Calculated properties

| compound | symmetry | case | functional | result |
|---|---|---|---|---|
| TaRuCu | I4mm, tetragonal | - | optPBE-vdW | average DOS within approximately ±0.4 eV of the Fermi level 0.619 states/eV per atom |
| Hf2Ta3V2C7 | R3m, rhombohedral | P dopant on a C site (site 3 of 7), 14.3% P substitution | DFT-HSE06 | average DOS within approximately ±0.4 eV of the Fermi level 0.324 states/eV per atom |
| Ti3Pt2PdZnIn2 | Amm2, orthorhombic | neutral C in an interstitial position, calculated in a cell of 27 atoms | DFT-HSE06 | average DOS within approximately ±0.4 eV of the Fermi level 0.421 states/eV per atom |
| Pt2Si3 | P63/mmc, hexagonal | Bi dopant on a Si site (6-fold site), 16.7% Bi substitution | DFT-r2SCAN | average DOS within approximately ±0.4 eV of the Fermi level 0.352 states/eV per atom |
| Be12W | I4/mmm | neutral Be-on-W antisite, 52-atom cell | DFT-r2SCAN | average DOS within approximately ±0.4 eV of the Fermi level 0.136 states/eV per atom |
| Fe5RhPt2 | I4/mmm, tetragonal | Pd dopant on a Rh site, 1/4 substitution | DFT-PBEsol | average DOS within approximately ±0.4 eV of the Fermi level 1.145 states/eV per atom; spin polarization near EF -20.09 %; total spin magnetic moment of the cell 57.36 μ_B; highest spin magnetic moment among all atomic sites 2.758 μ_B |
| Mg7InSn2 | I4/mmm, tetragonal | Bi dopant on a Sn site, 25% Bi substitution | r²SCAN+SOC | average DOS within approximately ±0.4 eV of the Fermi level 0.274 states/eV per atom |
| Y7Au2Te2 | Imm2, orthorhombic | Ag dopant on an Au site, 1/6 substitution | DFT-PBEsol | average DOS within approximately ±0.4 eV of the Fermi level 0.977 states/eV per atom |